Computed values

With r²SCAN+SOC, we obtain for BaCuSn (110) in C2/m (8.3 Å thick) (remark: doubtful: it includes the strain energy of another functional's geometry) a surface energy per unit area of 0.85 J/m2.